Computed values

Compound, Space group, Case, Functional, Remark, Result, lab value
Ga₂SeS, P3m1, "substitutional chlorine on the selenium site (site 4 of 4), 1 in every 12 substituted", PBE+D3(BJ), doubtful, M_tot per cell 0.171 μB; largest on-site spin moment 0.011 μB, -
Co₃PdAg₅Sn₃, P3m1, -, MACE-MPA-0 (machine-learned potential), -, GH 11.25 GPa; aggregate Young's modulus Y (VRH) 32.45 GPa; C11 145.1 GPa; C12 95.99 GPa; C13 66.22 GPa; C33 113.1 GPa, -
Ga₂AlAs₃, Cm, -, rSCAN, -, computed maximum gap around the Fermi energy 1.466 eV; computed E_LUMO − E_HOMO 1.466 eV, -
InAl₂As₃, P3m1, "neutral native indium interstitial, 54 atoms per supercell, pure elements as reference", DFT (PBEsol), doubtful, formation energy 3.16 eV, -
CdZnO2, P3m1, "(11-20) surface, 5.2 Å film", PBEsol+D3(BJ), -, conduction band minimum below the vacuum level 4.75 eV, -
Ta₂NbN₃, P6̄, "substitutional tungsten on the tantalum site (3-fold site), 1 in every 12 substituted", DFT (PBEsol), -, cell length a 5.185 angstrom; unit cell dimension c 2.891 angstrom; ⟨d⟩ from the doped site to its 3 NNs 2.003 angstrom; relative change in volume per atom -0.246 %, -
Fe2P-type Pt₂Ge, -, "(101̄0) slab, 5.9 Å thick layer", DFT (PBEsol), -, mean nearest-neighbor separation 2.512 angstrom; slab thickness between the outermost nuclei 4.180 angstrom; shortest interatomic distance 2.502 angstrom, -
K₃TaSb₂O₉, Cmmm, -, DFT (PBEsol), -, heat of formation -1.97 eV/atom, -
YScN₂, P4/mmm, "(110) slab, 21.3 Å thick layer", DFT (r2SCAN), -, conduction band minimum below the vacuum level 2.94 eV, -
niobium tetratelluride, P4/mcc, "(110) slab, 9.2 Å thick layer", DFT (PBE), doubtful: it includes the strain energy of another functional's geometry, surface formation energy 0.19 J m-2, -
cesium hexaiodotellurate(IV), Fm3̄m, "(111) slab, 20.1 Å thick layer", DFT (r2SCAN), -, ionization potential (IP) 5.97 eV, -
cubic zirconium(III) nitride, -, "substitutional carbon on the nitrogen site, 12.5% C-doped", DFT (LDA), -, N(E) within ~0.4 eV of EF 0.315 states/eV per atom, -
Be₄ReGa, F4̄3m, "substitutional lithium on the gallium site, 1 in every 8 substituted", DFT (PBE), -, N(E) within ~0.4 eV of EF 0.463 states/eV per atom, -
SrCaGe, Pnma, "(001) slab, 18.4 Å thick layer", HSE06@PBE, -, computed direct band gap 0.446 eV, -
CdCl2, R-3m, "sheet, 1 layer", hybrid DFT (HSE06), -, ionization potential (IP) 8.92 eV, -
platinum monogermanide, -, "(010) film, approx. thickness 7 Å, Co instead of the outermost Pt", DFT (PBE), -, net magnetic moment μ 0.08 μ_B/atom, -
K₂MgZnF₆, Fm3̄m, -, DFT (PBE), -, conduction-band effective mass 0.52 m0, -
In₃PAsSb, Cm, -, DFT (r2SCAN), -, cell length a 14.51 angstrom; length of lattice vector b 4.376 angstrom; unit cell dimension c 6.180 angstrom; theoretical density 5.353 g/cm3; mean nearest-neighbor separation 2.622 angstrom; angle β between the conventional lattice vectors a and c 115.2 °, -
froodite (Bi₂Pd), -, -, PW91, -, N(E) within ~0.2 eV of EF 0.386 states/eV per atom, -
D019 Ti₃In, P6₃/mmc, -, PBE+SOC, doubtful, N(E) within ~0.2 eV of EF 0.853 states/eV per atom, -
Mg₆S₄SeTe, P3m1, "substitutional chlorine on the sulfur site (site 2 of 4), 1 in every 16 substituted", DFT (PBEsol), "doubtful: the moment doesn't fit the electron count, so bands are partly filled on this k-mesh", M_tot per cell 0.556 μB; largest on-site spin moment 0.015 μB, -
ZrTiSi₄, F222, -, revTPSS, -, N(E) within ~0.4 eV of EF 0.346 states/eV per atom, -
CdZnSSe, R3m, -, MACE-MPA-0 (machine-learned potential), -, volume 24.8 Å^3/atom, -
zinc-blende GaAs, F-43m, "(110) surface, 14.2 Å film", PET-MAD-S 1.6 (machine-learned potential), -, surface formation energy 0.67 J m-2, "surface energy 0.86 J/m² (zinc-blende, (110) face)"